## monoclinic HfO2 (space group P21/c), point defect Ni_i, q = -1, S = 1/2, approximately C1 symmetry
HSE06 results
remark: this charge is never the stable one
total net spin on hafnium atoms: 0.17 electrons
total net spin on nickel atoms: 0.66 electrons
total net spin on oxygen atoms: 0.17 electrons